When a Re substitutional on C in zinc-blende SiC (charge +1, 2 unpaired electrons, Re relaxed off the site, no free-carrier scattering, 1e20 defects/cm³) is calculated with PBEsol (partly with r²SCAN force constants) + T-matrix and Boltzmann transport (remark: the same calculation in r2SCAN missed its lab check on dopants that give free carriers; the defect's scattering is probably a little low; leaves out scattering by the defect's spin or reorientation; from a small supercell, whose images affect the defect strongly), the relative reduction in κ_ph (300 K) is 75 % and the thermal resistivity increment ΔW (300 K) is 6.1 m K/kW.